DFT results

Within TASK on r2SCAN geometries, β-Ga2O3 (C2/m) containing Pb_Ga defects at 6.3×10²⁰ cm⁻³ (1.67% of all Ga sites) (periodically repeated neutral dopants, site with 6 O neighbors and point symmetry m, r2SCAN lattice constants of the pristine host, no SOC) (remark: not checked against measurements; another form is close in energy, and other methods may prefer it) is found to have a shift of the valence band edge on doping (aligned at the host's cores) of -0.004 eV, a spectral weight kept by the valence band edge of 96 %, a share of the valence band edge on Pb of 0.2 % and a spin splitting of the valence band edge (minority minus majority) of 0.016 eV.
Br:CdS in the wurtzite (P6₃mc) structure at [Br] = 2.8×10²⁰ cm⁻³, i.e. 1.39% of the S sites (ordered doping with neutral centers, lattice parameters constrained to undoped r2SCAN+rVV10 values, excluding spin-orbit coupling) was studied in LAK on r2SCAN geometries (remark: not checked against measurements), where its shift of the valence band edge on doping (aligned at the host's cores) equals -0.019 eV, its spectral weight kept by the valence band edge equals 98 %, its share of the valence band edge on Br equals 0.1 %, its shift of the conduction band edge on doping (aligned at the host's cores) equals -0.026 eV, its spectral weight kept by the conduction band edge equals 99 % and its share of the conduction band edge on Br equals 0.4 %.
2H-MoTe2 (P63/mmc) with As on 1.56% of the Te sites (4.1×10²⁰ cm⁻³) (bulk layered crystal, periodic array of neutral dopants, at the undoped r2SCAN+rVV10 lattice, no spin-orbit coupling) was studied in TASK on r2SCAN+rVV10 geometries (remark: not checked against measurements), where its shift of the valence band edge on doping (aligned at the host's cores) equals 0.088 eV, its spectral weight kept by the valence band edge equals 85 %, its share of the valence band edge on As equals 3.7 %, its spin splitting of the valence band edge (minority minus majority) equals 0.041 eV, its shift of the conduction band edge on doping (aligned at the host's cores) equals 0.023 eV and its spectral weight kept by the conduction band edge equals 98 %.
Within TASK on r2SCAN geometries, Si3Ge (P-4m2) with Tl on 2.08% of the Si sites (7.5×10²⁰ cm⁻³) (ordered alloy, periodic array of neutral dopants, site beside 2 Si and 2 Ge, at the undoped r2SCAN lattice, site symmetry mm2, no spin-orbit coupling) (remark: not checked against measurements; another form is close in energy, and other methods may prefer it) is found to have a shift of the valence band edge on doping (aligned at the host's cores) of 0.200 eV, a spectral weight kept by the valence band edge of 86 %, a share of the valence band edge on Tl of 6.1 %, a shift of the conduction band edge on doping (aligned at the host's cores) of 0.050 eV, a spectral weight kept by the conduction band edge of 96 % and a share of the conduction band edge on Tl of 0.9 %.
Within r2SCAN meta-GGA, α-Ga2O3 (R-3c) doped with Zr on 3.12% of the Ga sites (1.3×10²¹ cm⁻³) (periodic dopants in the neutral charge state, lattice vectors of the r2SCAN-relaxed undoped host, spin-orbit effects omitted) (remark: not checked against measurements) is found to have a shift of the valence band edge on doping (aligned at the host's cores) of -0.064 eV, a spectral weight kept by the valence band edge of 96 %, a share of the valence band edge on Zr of 0.1 %, a shift of the conduction band edge on doping (aligned at the host's cores) of 0.063 eV, a spectral weight kept by the conduction band edge of 96 % and a share of the conduction band edge on Zr of 0.4 %.
Sb-substituted 2H-MoTe2 (P63/mmc, 1% of Te replaced, N_Sb = 2.6×10²⁰ cm⁻³) (layered bulk, periodic dopants (q = 0), undoped r2SCAN+rVV10 cell, w/o SOC) was studied in TASK on r2SCAN+rVV10 geometries (remark: not checked against measurements), where its shift of the valence band edge on doping (aligned at the host's cores) equals 0.037 eV, its spectral weight kept by the valence band edge equals 94 %, its share of the valence band edge on Sb equals 2.8 %, its shift of the conduction band edge on doping (aligned at the host's cores) equals 0.010 eV, its spectral weight kept by the conduction band edge equals 99 % and its share of the conduction band edge on Sb equals 0.1 %.
InAs (F-43m) with Ga on 3.12% of the In sites (5.6×10²⁰ cm⁻³) (periodic array of neutral dopants, at the undoped r2SCAN+rVV10 lattice, no spin-orbit coupling) was studied in LAK on r2SCAN geometries (remark: not checked against measurements), where its shift of the valence band edge on doping (aligned at the host's cores) equals -0.005 eV, its spectral weight kept by the valence band edge equals 99 %, its share of the valence band edge on Ga equals 0.5 %, its shift of the conduction band edge on doping (aligned at the host's cores) equals -0.036 eV, its spectral weight kept by the conduction band edge equals 99 % and its share of the conduction band edge on Ga equals 2.2 %.
In2O3:Bi (Ia-3, 6.25% of In sites, [Bi] = 1.9×10²¹ cm⁻³) (ordered neutral dopants, site CN = 6 (O neighbors), undoped-host lattice (r2SCAN), site sym. -3, w/o SOC) was studied in TASK on r2SCAN geometries (remark: not checked against measurements; another form is close in energy, and other methods may prefer it), where its shift of the valence band edge on doping (aligned at the host's cores) equals -0.051 eV, its spectral weight kept by the valence band edge equals 95 % and its share of the valence band edge on Bi equals 0.4 %.
crystalline ZnSe (F-43m) containing 6.25 As_Se impurities per hundred Se sites (1.4×10²¹ cm⁻³) (periodic dopants in the neutral charge state, lattice vectors of the r2SCAN-relaxed undoped host, spin-orbit effects omitted) was studied in LAK on r2SCAN geometries (remark: not checked against measurements), where its shift of the valence band edge on doping (aligned at the host's cores) equals 0.306 eV, its spectral weight kept by the valence band edge equals 79 %, its share of the valence band edge on As equals 16 %, its shift of the conduction band edge on doping (aligned at the host's cores) equals 0.145 eV, its spectral weight kept by the conduction band edge equals 99 % and its share of the conduction band edge on As equals 2.8 %.
Zn2SnO4 (P4122) doped with Hf on 3.12% of the Zn sites (7.7×10²⁰ cm⁻³) (periodic supercell, dopant charge state q = 0, site next to 6 O, undoped r2SCAN cell parameters, SOC not included) was studied in TASK on r2SCAN geometries (remark: not checked against measurements), where its shift of the valence band edge on doping (aligned at the host's cores) equals -0.018 eV, its spectral weight kept by the valence band edge equals 86 %, its share of the valence band edge on Hf equals 0.0 %, its shift of the conduction band edge on doping (aligned at the host's cores) equals -0.102 eV, its spectral weight kept by the conduction band edge equals 99 % and its share of the conduction band edge on Hf equals 0.7 %.
Within r2SCAN meta-GGA, BP (F-43m) with Si on 6.25% of the B sites (2.7×10²¹ cm⁻³) (periodic array of neutral dopants, at the undoped r2SCAN lattice, no spin-orbit coupling) (remark: not checked against measurements) is found to have a shift of the valence band edge on doping (aligned at the host's cores) of -0.090 eV, a spectral weight kept by the valence band edge of 99 %, a share of the valence band edge on Si of 2.5 %, a shift of the conduction band edge on doping (aligned at the host's cores) of -0.209 eV, a spectral weight kept by the conduction band edge of 98 % and a share of the conduction band edge on Si of 5.7 %.
InGaZnO4 (R3m) with Pb on 25% of the In sites (3.1×10²¹ cm⁻³) (crystal with Ga and Zn in separate layers, periodic array of neutral dopants, at the undoped r2SCAN lattice, no spin-orbit coupling) was studied in LAK on r2SCAN geometries (remark: not checked against measurements; its carriers are neither clearly free nor bound), where its shift of the valence band edge on doping (aligned at the host's cores) equals -0.002 eV, its spectral weight kept by the valence band edge equals 99 %, its share of the valence band edge on Pb equals 0.1 % and its spin splitting of the valence band edge (minority minus majority) equals 0.009 eV.